Calculated properties

Within TASK, C on O's site near the interface of amorphous SiO2 on amorphous InGaZnO4 (model 2) (4.0 Å into the amorphous InGaZnO4 from interface 1) (remark: one site in one model; one charge is only metastable; includes a wider rearrangement of the stack; an unsure charge correction; the same calculation in HSE06 missed its lab check) is found to have a transition level above valence band of amorphous InGaZnO4 (+4/+3) of 4.11 eV.